compound & case & theory & contribution of rhodium 4d atomic orbitals to the molecular orbital holding the excess electron in the relaxed anion [%] & contribution of carbon 2p atomic orbitals to the molecular orbital holding the excess electron in the relaxed anion [%] & contribution of rhodium 5s atomic orbitals to the molecular orbital holding the excess electron in the relaxed anion [%] & contribution of sulfur 3p atomic orbitals to the molecular orbital holding the excess electron in the relaxed anion [%] & proportion of the additional electron's orbital in the relaxed negative ion not described by the free atoms' occupied shells [%] & √⟨r²⟩ of the excess-electron orbital at the anion's equilibrium structure [Å] \\
\hline
gaseous RhCp(SMe2) & name: (cyclopentadienyl)(dimethyl sulfide)rhodium & ωB97M-V//ωB97X-D3(BJ) & 55 & 24 & 8 & 7 & 4 & 1.9 \\